Computed values

Task: estimate the G0W0 from r²SCAN result for In3 Mg6 Tl1 (space group P2<sub>1</sub>/m).
Answer: inelastic lifetime τ of 2 eV electrons in the G0W0 approximation 9.3 fs, inelastic mean free path of electrons at 2 eV from one-shot GW 8.6 nm, inelastic mean free path of electrons at 5 eV from one-shot GW 2.0 nm, G0W0 quasiparticle lifetime of holes 2 eV below the Fermi level 7.7 fs and inelastic mean free path (IMFP) of 2 eV holes from G₀W₀ 6.9 nm

Q: What does G0W0 from r²SCAN give for Au1 N1 Sr2 (space group Cmcm)?
A: The inelastic lifetime τ of 2 eV electrons in the G0W0 approximation is 7.8 fs, the inelastic mean free path of electrons at 2 eV from one-shot GW is 2.5 nm, the inelastic mean free path of electrons at 5 eV from one-shot GW is 0.9 nm, the G0W0 quasiparticle lifetime of holes 2 eV below the Fermi level is 1.5 fs and the inelastic mean free path (IMFP) of 2 eV holes from G₀W₀ is 0.45 nm.